compound, symmetry, case, functional, result
CsNiCl3-type caesium cadmium bromide, -, Hᵢ center, "r2SCAN+rVV10, against HSE06's band edges", "donor level of interstitial hydrogen below the conduction-band minimum 1.58 eV; acceptor charge transition level referenced to the VBM 2.54 eV; deepest defect energy level (above the VBM or below the CBM, whichever is closer) 1.58 eV"
hafnium oxide sulfate, C2/c, Hᵢ center, "r2SCAN, against HSE06's band edges", "donor level of interstitial hydrogen below the conduction-band minimum 1.19 eV; acceptor charge transition level referenced to the VBM 4.48 eV; deepest defect energy level (above the VBM or below the CBM, whichever is closer) 1.19 eV"
NaGe2N3, Cc, interstitial H, a hydrogen-like model (on r2SCAN's band mass), "donor level of interstitial hydrogen below the conduction-band minimum 0.04 eV; deepest defect energy level (above the VBM or below the CBM, whichever is closer) 0.04 eV"
LuGeSbO₆, P312, Hᵢ center, "r2SCAN, against HSE06's band edges", "donor level of interstitial hydrogen below the conduction-band minimum 0.57 eV; acceptor charge transition level referenced to the VBM 4.75 eV; deepest defect energy level (above the VBM or below the CBM, whichever is closer) 0.57 eV"
Ba5Te2O11, C2/m, interstitial H, "r2SCAN+rVV10, against HSE06's band edges", "donor level of interstitial hydrogen below the conduction-band minimum 1.45 eV; acceptor charge transition level referenced to the VBM 2.71 eV; deepest defect energy level (above the VBM or below the CBM, whichever is closer) 1.45 eV"
defect chalcopyrite CdGa2S4, I-4, interstitial H, "r2SCAN, against HSE06's band edges", "donor level of interstitial hydrogen below the conduction-band minimum 0.64 eV; acceptor charge transition level referenced to the VBM 2.66 eV; deepest defect energy level (above the VBM or below the CBM, whichever is closer) 0.64 eV"
thiogallate-type cadmium aluminum sulfide, -, Hᵢ center, "r2SCAN, against HSE06's band edges", "donor level of interstitial hydrogen below the conduction-band minimum 1.22 eV; acceptor charge transition level referenced to the VBM 2.72 eV; deepest defect energy level (above the VBM or below the CBM, whichever is closer) 1.22 eV"
SrLuInO₄ (strontium lutetium indium oxide), Pnma, Hᵢ center, "r2SCAN+rVV10, against HSE06's band edges", "donor level of interstitial hydrogen below the conduction-band minimum 0.98 eV; acceptor charge transition level referenced to the VBM 3.59 eV; deepest defect energy level (above the VBM or below the CBM, whichever is closer) 0.98 eV"
K₃Br₂Cl, P-3m1, Hᵢ center, "r2SCAN, against HSE06's band edges", "donor level of interstitial hydrogen below the conduction-band minimum 2.49 eV; acceptor charge transition level referenced to the VBM 3.64 eV; deepest defect energy level (above the VBM or below the CBM, whichever is closer) 2.49 eV"
potassium tetrahydridozincate, P2₁/m, Hᵢ center, "r2SCAN+rVV10, against HSE06's band edges", "donor level of interstitial hydrogen below the conduction-band minimum 1.94 eV; acceptor charge transition level referenced to the VBM 3.22 eV; deepest defect energy level (above the VBM or below the CBM, whichever is closer) 1.94 eV"
Pb2O(SO4), C2/m, interstitial H, "r2SCAN, against HSE06's band edges", "donor level of interstitial hydrogen below the conduction-band minimum 1.22 eV; acceptor charge transition level referenced to the VBM 3.08 eV; deepest defect energy level (above the VBM or below the CBM, whichever is closer) 1.22 eV"
Li₃GaO₃ (lithium gallium oxide), C222₁, Hᵢ center, "r2SCAN, against HSE06's band edges", "donor level of interstitial hydrogen below the conduction-band minimum 1.28 eV; acceptor charge transition level referenced to the VBM 4.14 eV; deepest defect energy level (above the VBM or below the CBM, whichever is closer) 1.28 eV"